Formula	Symmetry	Case	Theory	Remark	Result
Y2NiZn	P21/m, #11	-	MACE-MPA-0 (machine-learned potential)	without LO-TO splitting	top zone-centre optical mode 165 cm-1
TiNb5NiPt	Pmm2	-	r²SCAN	-	E_f -0.3 eV per atom
Br3F	Cmc21	-	HSE06+D3	-	calculated lowest direct bandgap 3.135 eV; direction-averaged hole mass mh (harmonic mean) 3.277 m0
Ba2IrNiZn6	R-3m	-	LDA	-	density of states within about 0.2 eV of the Fermi energy 0.358 states/eV per atom
Ga4Se3S	P63mc	at 6 GPa	HSE06+D3	-	a-axis lattice constant 3.609 angstrom; lattice constant c 29.80 angstrom; ρ_calc 5.414 g cm⁻³; average nearest-neighbor distance 2.377 angstrom; minimum first-shell distance around Ga 2.319 angstrom; maximum first-shell Ga–neighbour separation r_max 2.400 angstrom
ordered Sn0.8Ge0.2Te	I4, #79	+1% equibiaxial strain in (001)	WC	-	calculated energy gap 0.6 eV
InAg2Sn4	C2/m, #12	-	PET-OMat-S (machine-learned potential)	-	E_f 0.0 eV per atom
HfPdNi2Si4	Pm, #6	uniaxial strain ε = +2.4% along [001]	PET-OMat-S (machine-learned potential)	-	strain energy Es -0.633 meV atom⁻¹; applied uniaxial stress (σ > 0 for tension) -0.462 GPa